L10 NiFe, +6.75% shear deformation between [001] and [110]; MACE-MPA-0 (machine-learned potential); E_strained − E_unstrained: 18.75 meV per atom; σ_shear: 7.836 GPa
Sn3SeTe2 in I4/mmm, +0.5% uniaxial strain along [001]; WC; E_strained − E_unstrained: 0.331 meV per atom; stress along the uniaxial loading direction (positive for tension): 0.694 GPa